DFT results

intermetallic Hf2Ti19Al39 (Pmmm) by r²SCAN → K_0 117 GPa